Computed values

Formula & Symmetry & System & lab value & Method & Remark & Result \\
\hline
Cu₅Ag₃ & I4/mmm & - & - & WC & - & S-wave velocity of the polycrystalline material 2.256 km/s; Debye temperature from elastic wave velocities 316.4 K \\
HfSnSe₂Te₂ & Pm & - & - & PBE+D3(BJ) & - & formation energy per atom -0.62 eV per atom \\
BiPO₄ & Cmcm & (001) face, 3.6 Å film & - & HSE06@PBE & - & EA 3.58 eV \\
4H-ZnS & P63mc & - & a = 3.82, c = 12.48 Å (4H) & PBEsol & - & unit cell dimension a 3.785 Å; cell parameter along the c axis 12.39 Å \\
SrMg₂FeH₈ & P-3m1 & (10-10) face, 7.8 Å film & - & HSE06 & doubtful & computed energy gap 3.92 eV \\
ordered Hf₀.₅Ti₀.₅Si₂ & Amm2 & (010) face, 3.6 Å film & - & PBEsol & - & surface energy σ 2.24 J m⁻² \\
L10 NiZn & P4/mmm & (110) surface, 9.6 Å film & - & vdW-DF2 & doubtful: it includes the strain energy of another functional's geometry & surface energy σ 1.43 J m⁻² \\
ordered Zr₀.₂₅Ti₀.₇₅Re₂ & P3m1 & - & - & PBEsol & - & V/N 16.2 A^3/atom \\